DFT results

## neutral Al atom interacting with a neutral Ba atom in vacuum, lowest electronic state found, classical scattering by the repulsive part of the potential, by centre-of-mass energy
scalar-relativistic PBE0 results
remark: not checked against measurements
diffusion cross-section Q⁽¹⁾ at E = 100 eV: 4.60 Å²
diffusion cross-section Q⁽¹⁾ at E = 300 eV: 2.53 Å²
diffusion cross-section Q⁽¹⁾ at E = 1000 eV: 1.24 Å²
diffusion cross-section Q⁽¹⁾ at E = 3000 eV: 0.584 Å²

## neutral W atom interacting with a neutral Bi atom in vacuum, lowest electronic state found, classical scattering by the repulsive part of the potential, by centre-of-mass energy
scalar-relativistic r2SCAN results
remark: not checked against measurements
diffusion cross-section Q⁽¹⁾ at E = 100 eV: 6.13 Å²
diffusion cross-section Q⁽¹⁾ at E = 300 eV: 3.99 Å²
diffusion cross-section Q⁽¹⁾ at E = 1000 eV: 2.33 Å²
diffusion cross-section Q⁽¹⁾ at E = 3000 eV: 1.35 Å²

## an isolated pair of neutral Te and Hg atoms, lowest electronic state found, classical scattering by the repulsive part of the potential, by centre-of-mass energy
scalar-relativistic CCSD(T) results
remark: not checked against measurements
diffusion cross-section Q⁽¹⁾ at E = 100 eV: 5.86 Å²
diffusion cross-section Q⁽¹⁾ at E = 300 eV: 3.92 Å²

## neutral B atom interacting with a neutral Pd atom in vacuum, lowest electronic state found, classical scattering by the repulsive part of the potential, by centre-of-mass energy
scalar-relativistic LDA results
remark: not checked against measurements
diffusion cross-section Q⁽¹⁾ at E = 100 eV: 2.25 Å²
diffusion cross-section Q⁽¹⁾ at E = 300 eV: 1.36 Å²
diffusion cross-section Q⁽¹⁾ at E = 1000 eV: 0.628 Å²
diffusion cross-section Q⁽¹⁾ at E = 3000 eV: 0.272 Å²

## neutral Ca atom interacting with a neutral I atom in vacuum, lowest electronic state found, classical scattering by the repulsive part of the potential, by centre-of-mass energy
scalar-relativistic MP2 results
remark: not checked against measurements
diffusion cross-section Q⁽¹⁾ at E = 100 eV: 5.13 Å²
diffusion cross-section Q⁽¹⁾ at E = 300 eV: 2.99 Å²
diffusion cross-section Q⁽¹⁾ at E = 1000 eV: 1.47 Å²
diffusion cross-section Q⁽¹⁾ at E = 3000 eV: 0.730 Å²

## neutral C atom interacting with a neutral Cr atom in vacuum, lowest electronic state found, classical scattering by the repulsive part of the potential, by centre-of-mass energy
scalar-relativistic LDA results
remark: not checked against measurements
diffusion cross-section Q⁽¹⁾ at E = 100 eV: 1.80 Å²
diffusion cross-section Q⁽¹⁾ at E = 300 eV: 1.06 Å²
diffusion cross-section Q⁽¹⁾ at E = 1000 eV: 0.480 Å²
diffusion cross-section Q⁽¹⁾ at E = 3000 eV: 0.194 Å²

## neutral B atom interacting with a neutral Sb atom in vacuum, lowest electronic state found, classical scattering by the repulsive part of the potential, by centre-of-mass energy
scalar-relativistic r2SCAN results
remark: not checked against measurements
diffusion cross-section Q⁽¹⁾ at E = 100 eV: 2.66 Å²
diffusion cross-section Q⁽¹⁾ at E = 300 eV: 1.49 Å²
diffusion cross-section Q⁽¹⁾ at E = 1000 eV: 0.694 Å²
diffusion cross-section Q⁽¹⁾ at E = 3000 eV: 0.294 Å²

## an isolated pair of neutral H and P atoms, lowest electronic state found, classical scattering by the repulsive part of the potential, by centre-of-mass energy
scalar-relativistic CCSD(T) results
remark: not checked against measurements
diffusion cross-section Q⁽¹⁾ at E = 100 eV: 0.730 Å²
diffusion cross-section Q⁽¹⁾ at E = 300 eV: 0.268 Å²
diffusion cross-section Q⁽¹⁾ at E = 1000 eV: 0.0736 Å²
diffusion cross-section Q⁽¹⁾ at E = 3000 eV: 0.0186 Å²

## isolated system of two neutral nitrogen atoms, lowest electronic state found, classical scattering by the repulsive part of the potential, by centre-of-mass energy
scalar-relativistic MP2 results
remark: not checked against measurements; less sure, as one determinant describes the pair poorly
diffusion cross-section Q⁽¹⁾ at E = 1000 eV: 0.235 Å²
diffusion cross-section Q⁽¹⁾ at E = 3000 eV: 0.0776 Å²

## neutral H atom interacting with a neutral V atom in vacuum, lowest electronic state found, classical scattering by the repulsive part of the potential, by centre-of-mass energy
scalar-relativistic MP2 results
remark: not checked against measurements
diffusion cross-section Q⁽¹⁾ at E = 100 eV: 0.784 Å²
diffusion cross-section Q⁽¹⁾ at E = 300 eV: 0.354 Å²
diffusion cross-section Q⁽¹⁾ at E = 1000 eV: 0.113 Å²
diffusion cross-section Q⁽¹⁾ at E = 3000 eV: 0.0309 Å²

## neutral Na atom interacting with a neutral Sb atom in vacuum, lowest electronic state found, classical scattering by the repulsive part of the potential, by centre-of-mass energy
scalar-relativistic MP2 results
remark: not checked against measurements
diffusion cross-section Q⁽¹⁾ at E = 100 eV: 3.63 Å²
diffusion cross-section Q⁽¹⁾ at E = 300 eV: 2.20 Å²
diffusion cross-section Q⁽¹⁾ at E = 1000 eV: 1.08 Å²
diffusion cross-section Q⁽¹⁾ at E = 3000 eV: 0.508 Å²

## neutral Cl atom interacting with a neutral Fe atom in vacuum, lowest electronic state found, classical scattering by the repulsive part of the potential, by centre-of-mass energy
scalar-relativistic Hartree-Fock results
remark: not checked against measurements
diffusion cross-section Q⁽¹⁾ at E = 100 eV: 3.14 Å²
diffusion cross-section Q⁽¹⁾ at E = 300 eV: 1.82 Å²
diffusion cross-section Q⁽¹⁾ at E = 1000 eV: 0.930 Å²
diffusion cross-section Q⁽¹⁾ at E = 3000 eV: 0.435 Å²

## an isolated pair of neutral He and Te atoms, lowest electronic state found, classical scattering by the repulsive part of the potential, by centre-of-mass energy
scalar-relativistic Hartree-Fock results
remark: not checked against measurements
diffusion cross-section Q⁽¹⁾ at E = 100 eV: 1.84 Å²
diffusion cross-section Q⁽¹⁾ at E = 300 eV: 0.925 Å²
diffusion cross-section Q⁽¹⁾ at E = 1000 eV: 0.370 Å²
diffusion cross-section Q⁽¹⁾ at E = 3000 eV: 0.138 Å²

## an isolated pair of neutral B and I atoms, lowest electronic state found, classical scattering by the repulsive part of the potential, by centre-of-mass energy
scalar-relativistic LDA results
remark: not checked against measurements
diffusion cross-section Q⁽¹⁾ at E = 100 eV: 2.90 Å²
diffusion cross-section Q⁽¹⁾ at E = 300 eV: 1.58 Å²
diffusion cross-section Q⁽¹⁾ at E = 1000 eV: 0.720 Å²
diffusion cross-section Q⁽¹⁾ at E = 3000 eV: 0.301 Å²

## neutral C atom interacting with a neutral Fe atom in vacuum, lowest electronic state found, classical scattering by the repulsive part of the potential, by centre-of-mass energy
scalar-relativistic CCSD(T) results
remark: not checked against measurements
diffusion cross-section Q⁽¹⁾ at E = 100 eV: 1.78 Å²
diffusion cross-section Q⁽¹⁾ at E = 300 eV: 1.06 Å²
diffusion cross-section Q⁽¹⁾ at E = 1000 eV: 0.490 Å²
diffusion cross-section Q⁽¹⁾ at E = 3000 eV: 0.201 Å²

## neutral Ne atom interacting with a neutral Cl atom in vacuum, lowest electronic state found, classical scattering by the repulsive part of the potential, by centre-of-mass energy
scalar-relativistic ωB97M-V results
remark: not checked against measurements
diffusion cross-section Q⁽¹⁾ at E = 100 eV: 2.31 Å²
diffusion cross-section Q⁽¹⁾ at E = 300 eV: 1.31 Å²
diffusion cross-section Q⁽¹⁾ at E = 1000 eV: 0.601 Å²
diffusion cross-section Q⁽¹⁾ at E = 3000 eV: 0.238 Å²

## neutral C atom interacting with a neutral Rh atom in vacuum, lowest electronic state found, classical scattering by the repulsive part of the potential, by centre-of-mass energy
scalar-relativistic ωB97M-V results
remark: not checked against measurements
diffusion cross-section Q⁽¹⁾ at E = 100 eV: 2.28 Å²
diffusion cross-section Q⁽¹⁾ at E = 300 eV: 1.43 Å²
diffusion cross-section Q⁽¹⁾ at E = 1000 eV: 0.696 Å²
diffusion cross-section Q⁽¹⁾ at E = 3000 eV: 0.306 Å²

## an isolated pair of neutral C and Sn atoms, lowest electronic state found, classical scattering by the repulsive part of the potential, by centre-of-mass energy
scalar-relativistic ωB97M-V results
remark: not checked against measurements
diffusion cross-section Q⁽¹⁾ at E = 100 eV: 2.72 Å²
diffusion cross-section Q⁽¹⁾ at E = 300 eV: 1.56 Å²
diffusion cross-section Q⁽¹⁾ at E = 1000 eV: 0.759 Å²
diffusion cross-section Q⁽¹⁾ at E = 3000 eV: 0.330 Å²

## neutral Ca atom interacting with a neutral Bi atom in vacuum, lowest electronic state found, classical scattering by the repulsive part of the potential, by centre-of-mass energy
scalar-relativistic CCSD(T) results
remark: not checked against measurements; less sure, as one determinant describes the pair poorly
diffusion cross-section Q⁽¹⁾ at E = 100 eV: 5.24 Å²
diffusion cross-section Q⁽¹⁾ at E = 300 eV: 3.13 Å²
diffusion cross-section Q⁽¹⁾ at E = 1000 eV: 1.64 Å²
diffusion cross-section Q⁽¹⁾ at E = 3000 eV: 0.850 Å²

## an isolated pair of neutral B and Ge atoms, lowest electronic state found, classical scattering by the repulsive part of the potential, by centre-of-mass energy
scalar-relativistic CCSD(T) results
remark: not checked against measurements
diffusion cross-section Q⁽¹⁾ at E = 100 eV: 2.07 Å²
diffusion cross-section Q⁽¹⁾ at E = 300 eV: 1.11 Å²
diffusion cross-section Q⁽¹⁾ at E = 1000 eV: 0.502 Å²
diffusion cross-section Q⁽¹⁾ at E = 3000 eV: 0.199 Å²

## an isolated pair of neutral Y and Ag atoms, lowest electronic state found, classical scattering by the repulsive part of the potential, by centre-of-mass energy
scalar-relativistic LDA results
remark: not checked against measurements
diffusion cross-section Q⁽¹⁾ at E = 100 eV: 4.75 Å²
diffusion cross-section Q⁽¹⁾ at E = 300 eV: 3.07 Å²
diffusion cross-section Q⁽¹⁾ at E = 1000 eV: 1.77 Å²
diffusion cross-section Q⁽¹⁾ at E = 3000 eV: 0.939 Å²

## neutral S atom interacting with a neutral Br atom in vacuum, lowest electronic state found, classical scattering by the repulsive part of the potential, by centre-of-mass energy
scalar-relativistic MP2 results
remark: not checked against measurements
diffusion cross-section Q⁽¹⁾ at E = 100 eV: 3.81 Å²
diffusion cross-section Q⁽¹⁾ at E = 300 eV: 2.22 Å²
diffusion cross-section Q⁽¹⁾ at E = 1000 eV: 1.08 Å²

## neutral Al atom interacting with a neutral Ta atom in vacuum, lowest electronic state found, classical scattering by the repulsive part of the potential, by centre-of-mass energy
scalar-relativistic MP2 results
remark: not checked against measurements; less sure, as one determinant describes the pair poorly
diffusion cross-section Q⁽¹⁾ at E = 100 eV: 3.88 Å²
diffusion cross-section Q⁽¹⁾ at E = 300 eV: 2.33 Å²

## neutral V atom interacting with a neutral Ir atom in vacuum, lowest electronic state found, classical scattering by the repulsive part of the potential, by centre-of-mass energy
scalar-relativistic CCSD(T) results
remark: not checked against measurements
diffusion cross-section Q⁽¹⁾ at E = 100 eV: 3.97 Å²
diffusion cross-section Q⁽¹⁾ at E = 300 eV: 2.64 Å²
diffusion cross-section Q⁽¹⁾ at E = 1000 eV: 1.54 Å²
diffusion cross-section Q⁽¹⁾ at E = 3000 eV: 0.838 Å²